Simulation summary

Within HSE06-D3(BJ)//r²SCAN+rVV10 with a CCSD(T) cluster correction, the etch step (*O)2SiF2 + CF4(g) → (*O)SiF3 + *OCF3 (CF4 breaking the Si-O back bond; once the site has reacted with 1 HF) on SiO2 (amorphous, F coverage 4.1 nm⁻²) (at the silicon atom that originally has 1.56 and 1.57 Å Si-F bonds and 1.60 and 1.60 Å Si-O bonds, losing the 1.60 Å bond, 1.45 nm² per cell) (remark: not checked against measurements; one patch of a glass that a learned potential made; one site of one small amorphous model; the surface is metastable, as it has a lower form) is found to have an adsorption energy before reaction (negative if bound) of -0.19 eV and a reaction energy (from the separated reactants to the product) of -0.22 eV.

Within RPBE//r²SCAN+rVV10, the etch step (*Ge)3GeBr + HF(g) → (*Ge)2GeBrF + *GeH (HF breaking the Ge-Ge back bond) on Ge(111), with one H on each top Ge atom (1.25 nm² cell) (remark: not checked against measurements) is found to have an adsorption energy before reaction (negative if bound) of -0.10 eV and a reaction energy (from the separated reactants to the product) of 1.02 eV.